Computed values

PBEsol predicts that Hf3ZrCr2Mn6 (R3m, rhombohedral) has a volume of 13.9 Å³ per atom. PBEsol gives CdHg2Zn2Te5 (R3m, rhombohedral) a volume of 31.7 Å³ per atom.